Simulation summary

[r²SCAN+rVV10] Cl-covered Si(111), reaction GeH4(g) + Cl* → GeH3* + HCl(g) (exchange with a surface group; the two bonds swap partners) at a surface Si atom, 1.15 nm² cell: zero-point energy correction to the activation barrier from the adsorbed state = -0.04 eV, zero-point energy of the transition state relative to that of the isolated reactants = -0.03 eV, zero-point energy correction to the adsorption energy before reaction = 0.01 eV, ZPE correction to the reaction energy from separated reactants to separated products = -0.01 eV
[r²SCAN+rVV10] α-cristobalite SiO2(101) surface with 4.9 single silanols/nm², etch step (*O)3SiCl + HCl(g) → (*O)2SiCl2 + *OH (HCl breaking the Si-O back bond), supercell cross-section 1.63 nm²: ZPE correction to the activation energy from the adsorbed state = 0.06 eV, ZPE(TS) − ZPE(separated reactants) = 0.12 eV, ZPE correction to the reactant adsorption energy = 0.06 eV, zero-point vibrational energy (ZPVE) contribution to the reaction energy from isolated reactants to product = 0.12 eV